We ran r²SCAN+rVV10 on a freestanding (110)-oriented cubic fluorite CeO2 (Fm-3m) film 5 cation layers thick (zero adsorbate coverage) (remark: not checked against measurements) and found that its surface excess stress parallel to the cell edge of length 5.43 Å (positive values indicate tension) is -0.38 N/m, its surface stress component perpendicular to the 5.43 Å axis (positive in tension) is 3.76 N/m and its magnitude of the surface shear stress along the 5.43 Å cell edge is 0.01 N/m.